Co3RhNi2 (space group P3m1)
functional: DFT (PBEsol)
formation energy per atom: 0.07 eV atom⁻¹